DFT results

Crystal  Space group  Case  Theory  Computed band-gap energy [eV]
MgZn5S2Te4  No. 156  pressure: 6 GPa  HSE06 hybrid DFT  1.30
MgZrRu4  F-43m  +3% biaxial strain in the (001) plane  BLYP  0.00
YAgS2  No. 5  using the ScAgS2 cell parameters  PBE0  2.42
Cu2AlBSe4  I-4  +1.5% uniaxial strain along [001]  HSEsol  2.67
sodium zinc arsenate  No. 82  uniaxial strain ∥ [100]: -2%  mBJ  5.74
AgCuGa2Te3S  Cm  +1.5% biaxial strain in the (001) plane  HSE06 hybrid DFT  0.53
TiTaAgC  R3m  -  DFT-LDA  0.00
MgSiPAs  No. 24  -  GW (G₀W₀@r2SCAN)  2.02